DFT-r2SCAN gives Cs$_4$O$_6$TeW (space group P3, no. 143) (remark: doubtful: it includes the strain energy of another functional's geometry) an E$_f$ of -1.8 eV/atom. DFT-PBEsol gives N$_6$TaW$_4$Zr (space group P3m1, no. 156) ((0001) biaxial strain, ε = +0.5%) an a of 2.937 Å, a unit-cell edge length c of 16.69 Å, a mass per unit volume of 14.54 g/cc, an average nearest-neighbor distance of 2.159 Å, a d$_{min}$(Ta–first shell) of 2.199 Å and a maximum first-shell bond length around tantalum of 2.204 Å. PBE+D3(BJ) predicts that ordered MgSn$_{0.5}$Ge$_{0.5}$O$_3$ (space group R3, no. 146) ((11$\bar{2}$0) biaxial strain, ε = -2%) (remark: doubtful) has an orientationally averaged effective hole mass (harmonic average) of 2.023 m₀. DFT-PBEsol gives ordered Sn$_{0.5}$Ge$_{0.5}$S (space group P4/mmm, no. 123) a cell volume per atom of 21 Å^3/atom. rev-vdW-DF2 predicts that Cl$_4$NiPb (space group C2/m, no. 12) has a total magnetic moment per atom of 0.3 μB per atom. DFT-PBE predicts that ordered Hf$_{0.5}$Zr$_{0.5}$N (space group P$\bar{6}$m2, no. 187) (+3% biaxial (0001) strain at constant perpendicular cell length) has an average nearest-neighbor distance of 2.324 Å, a d$_{min}$(Zr–first shell) of 2.331 Å and a maximum first-shell bond length around zirconium of 2.349 Å. PBE+D3(BJ) gives ordered MgS$_{0.4}$Se$_{0.4}$Te$_{0.2}$ (space group I$\bar{4}$m2, no. 119) a cell volume per atom of 26 Å^3/atom. WC predicts that AsBi$_7$Te$_4$ (space group P3m1, no. 156) (constrained to the Bi$_7$AsSe$_4$ lattice) has a DOS near E$_F$ (about ±0.4 eV) of 0.400 states/eV per atom.